r2SCAN meta-GGA predicts that Sr3LaMg8 (space group R3m) has a field gradient Vzz (La) of -0.90 ×10²¹ V/m², a field gradient's asymmetry (La) of 0.00, a quadrupole coupling size (La) of 4.48 MHz and a highest NQR line (La) of 0.961 MHz.